formula; symmetry; case; theory; energy cost of the most favourable interchange of one selenium atom and one silicon atom [eV]
Y3SiSe2; Immm; elements: Se and Si; r2SCAN meta-GGA; 0.30